Calculated properties

formula	symmetry	theory	remark	result
Sr2Pd3Ga4Ge	P-4m2, no. 115	r²SCAN	-	magnitude of CQ(Ge) 46.4 MHz; highest pure quadrupole resonance frequency of germanium 7.74 MHz
MgFeSn2	Cmcm, no. 63	r²SCAN	-	ΔHf 0.1 eV/atom
Sr2Rh3PdGe4	P-4m2	r²SCAN	-	magnitude of CQ(Pd) 109 MHz; highest pure quadrupole resonance frequency of palladium 32.8 MHz
NiRuAs4	P2/m, no. 10	r²SCAN	-	mean Bader basin volume V_Bader of Ni 11.4 Å3; mean Bader basin volume V_Bader of Ru 15.8 Å3; mean Bader basin volume V_Bader of As 18.2 Å3
Ga(NO2)(NO3)4	C2, no. 5	r2SCAN+rVV10	-	elastic stiffness constant C11 38.4 GPa; elastic stiffness constant C12 10.6 GPa; elastic stiffness constant C13 14.4 GPa; elastic stiffness constant C22 28.8 GPa; elastic stiffness constant C23 15.6 GPa; elastic stiffness constant C33 35.1 GPa
ScMnSi	P-62m, no. 189	r²SCAN	-	atomic volume 16 Å^3/atom
PdAuZnAl	P4mm	r²SCAN	-	Pd 4d contribution to N(EF) in states per eV per Pd atom 0.17; Au 5d contribution to N(EF) in states per eV per Au atom 0.071; Zn 3d contribution to N(EF) in states per eV per Zn atom 0.006; Al 3p contribution to N(EF) in states per eV per Al atom 0.29
RbPu2F7	Cmmm, no. 65	r2SCAN+U	-	mean Bader basin volume V_Bader of Rb 29.6 Å3; mean Bader basin volume V_Bader of Pu 18.4 Å3; mean Bader basin volume V_Bader of F 17.6 Å3
Ti3NbRu4	Pmmm	r²SCAN	-	closest Ti–Ru contact distance 2.64 Å; closest Nb–Ru contact distance 2.68 Å
YPd2Al5	Immm, no. 71	r²SCAN	-	reflectance at a wavelength of 450 nm 63 %; reflectance at a wavelength of 550 nm 59 %; reflectance at a wavelength of 633 nm 55 %; reflectance at a wavelength of 650 nm 56 %
Fe3Co4Ga	P4/mmm, no. 123	r²SCAN	-	resistivity × MFP, worst axis 14.9 ×10⁻¹⁶ Ω m²; current spin polarisation P 98 %
Nb2Fe3Al	P63/mmc, no. 194	r²SCAN	-	mean Bader effective charge QB of Nb 0.75 e; mean Bader effective charge QB of Fe -0.91 e; mean Bader effective charge QB of Al 1.22 e
NdAl2Ge2	P-3m1, no. 164	r²SCAN	-	n(Ge 4p) per atom summed over filled states 3.2; barycentre of the filled part of the Ge 4p band referenced to the Fermi energy -3.49 eV
NiP2O7	P-1, no. 2	HSE	-	calculated electronic band gap 2.0 eV
SrMnHf2N4	Cmcm, no. 63	r²SCAN	-	mean Bader basin volume V_Bader of Sr 16.1 Å3; mean Bader basin volume V_Bader of Mn 9.5 Å3; mean Bader basin volume V_Bader of Hf 11.0 Å3; mean Bader basin volume V_Bader of N 14.2 Å3
Hf3NbS8	R-3m	r2SCAN+rVV10	-	Hf 5d contribution to N(EF) in states per eV per Hf atom 0.12; Nb 4d contribution to N(EF) in states per eV per Nb atom 1.12; S 3p contribution to N(EF) in states per eV per S atom 0.072
Li2InBr3	P-4m2, no. 115	HSE	-	calculated electronic band gap 3.6 eV
CaMn6GaGe5	P-6m2, no. 187	r²SCAN	-	n(Mn 3d) per atom summed over filled states 5.7; barycentre of the filled part of the Mn 3d band referenced to the Fermi energy -2.66 eV; n(Ga 4s) per atom summed over filled states 1.3; barycentre of the filled part of the Ga 4s band referenced to the Fermi energy -6.45 eV; n(Ga 4p) per atom summed over filled states 2.3; barycentre of the filled part of the Ga 4p band referenced to the Fermi energy -3.47 eV
La4SiAsS2	P2/m	r2SCAN+rVV10	-	real part of the dielectric function at 633 nm 4.9; ε″(633 nm) 6.0
K2Na4Fe2O5	P42/mnm, no. 136	r2SCAN+U	-	hydrostatic pressure coefficient of the energy gap 51.1 meV/GPa; calculated band-gap deformation potential dE_g/d ln V -2.39 eV; calculated change in the smallest direct energy gap per unit volumetric strain -2.44 eV; normalized volume derivative of the magnetic moment, (V/M)(dM/dV) 0.10; bulk modulus 46.8 GPa
NaUSb2S6	R3, no. 146	r2SCAN+rVV10	-	ΔHf -0.9 eV/atom
LaVN2	C2, no. 5	r²SCAN	metallic, and in good metals electrons carry most of the heat	B/G 2.25; longitudinal acoustic velocity 6.00 km/s; sound velocity vT (shear mode) 3.17 km/s; Debye sound velocity vD 3.55 km/s; θ_Debye 427 K; minimal lattice thermal conductivity (k_min) 1.1 W/mK
Y2AgGe2	P4/mbm	r²SCAN	-	reflectance at a wavelength of 450 nm 44 %; reflectance at a wavelength of 550 nm 42 %; reflectance at a wavelength of 633 nm 41 %; reflectance at a wavelength of 650 nm 40 %
Ca3Al3P	P21/m, no. 11	r²SCAN	-	real part of the dielectric function at 633 nm 11; ε″(633 nm) 20